1. gaseous GaHF, name: fluorohydridogallium: binary-encounter-Bethe (BEB) theory on Hartree-Fock orbitals with an ωB97M-V threshold (remark: not checked against measurements) total electron-impact ionization cross section at 10 eV 0.0963 Å², total electron-impact ionization cross section at 12 eV 0.296 Å², total electron-impact ionization cross section at 15 eV 0.632 Å², total electron-impact ionization cross section at 20 eV 1.45 Å², total electron-impact ionization cross section at 30 eV 2.69 Å², total electron-impact ionization cross section at 50 eV 3.82 Å²
2. (100)-oriented HfF₄ surface, reaction Hf(CH3)* + 3 F* → Hf vacancy + HfF3(CH3)(g) at a top Hf atom (originally bonded to 6 F), 1.52 nm² cell: HSE06-D3(BJ)//r2SCAN+rVV10 (remark: not checked against measurements) desorption energy of the etch product 3.19 eV
3. amorphous InGaZnO4 of low density (5.24 g/cm³), Zn atom (bonded to 4 O; 3.82 Å from the defect) at interstitial H (charge +1; as a hydroxyl; nearest metals Zn at 2.6 Å, Zn at 2.6 Å, In at 2.8 Å, In at 2.9 Å and Ga at 3.2 Å): r²SCAN (remark: not checked against measurements; a learned potential made the glass; without the cell's charged background, about 0.2 eV higher per unit of positive charge; with the core hole its sign may differ) initial-state Zn 1s binding-energy shift (relative to its element's mean in the defect-free film) -0.05 eV, initial-state Zn 1s binding-energy shift (relative to the same atom without the defect) -0.06 eV
4. neutral Cr atom interacting with a neutral Y atom in vacuum, lowest electronic state found, head-on collision, by centre-of-mass energy: scalar-relativistic ωB97M-V (remark: not checked against measurements) distance of closest approach (at 1000 eV) 0.578 Å, distance of closest approach (at 3000 eV) 0.3987 Å
5. reaction ClO₂(g) + e⁻ → ClO(g) + O⁻(g): B2GP-PLYP-D3(BJ)//ωB97X-D3(BJ) (remark: not checked against measurements) thermochemical threshold energy at 0 K 1.11 eV
6. Si (Fd3̄m), primary knock-on silicon atom, bonded to 4 Si, 144-atom cell at 0 K, kicked along [1 0.47 0.85], 16° from pointing at a bonded neighbour, on a line that passes 0.7 Å from the Si atom 2.3 Å ahead, one trajectory after a recoil of 14.3 eV: r2SCAN molecular dynamics kinetic energy of the struck atom (at 37.02 fs) 1.00 eV, kinetic energy of the struck atom (at 54.63 fs) 0.32 eV, kinetic energy of the struck atom (at 86.34 fs) 0.02 eV
7. CH₃CH₂C* dissociation to CH₃CHC* + H* on the Al₃Sc(111) surface exposing both Al and Sc: harmonic transition-state theory on optB88-vdW//rev-vdW-DF2 (remark: the same calculation in rev-vdW-DF2 missed its lab check on barriers) log10 of the forward rate constant in s⁻¹ (200 °C) 9.1, log10 of the forward rate constant in s⁻¹ (300 °C) 9.8, log10 of the forward rate constant in s⁻¹ (400 °C) 10.4, log10 of the backward rate constant in s⁻¹ (300 °C, per site at unit coverages) 5.5
8. YNiIn₂ (Cmcm), r2SCAN structure, axes a < c < b: r²SCAN ballistic conductance per area (across the (001) plane) 0.316 ×10¹⁵ S/m², ballistic conductance per area (across the (100) plane) 0.462 ×10¹⁵ S/m², ballistic conductance per area (across the (010) plane) 0.322 ×10¹⁵ S/m², ballistic conductance per area (across the (110) plane) 0.451 ×10¹⁵ S/m², ballistic conductance per area (across the (101) plane) 0.433 ×10¹⁵ S/m², ballistic conductance per area (across the (011) plane) 0.350 ×10¹⁵ S/m²